Simulation summary

According to RPBE, N2 adsorbed on bare TiN(100) (coverage 0.86 per nm², intact) (remark: the program warned about an electronic state) has a shortest bond from adsorbate N to surface Ti of 2.25 Å.